Simulation summary

DFT (r2SCAN) run on Co3Ga4 (space group R-3m) finished: crystallographic density Dx = 8.41 g cm⁻³, formation energy ΔEcp relative to the most competing phases = 34 meV/atom, cohesive energy Ec = 3.81 eV per atom, total density of states (TDOS) at EF = 0.62 per eV per atom
r2SCAN+D4 run on Y2N (space group R-3m) finished: formation energy from the elements = -1.3 eV per atom
r2SCAN+rVV10 run on Sr9In4H (space group I4/m) finished: shear modulus G = 11 GPa, modulus of elasticity = 29 GPa
DFT (r2SCAN) run on WIr2 (space group Pnma) finished: energy cost of the most favourable interchange of two atoms of different species = 1.64 eV